compound  case  functional  remark  Ead (negative = bound) [eV]
NH3 adsorbed on Ru(0001) precovered with 1.3 hfac per nm²  1.59 nm² cell, hfac: hexafluoroacetylacetonate  rev-vdW-DF2  this method missed its lab check on clean surfaces  -1.65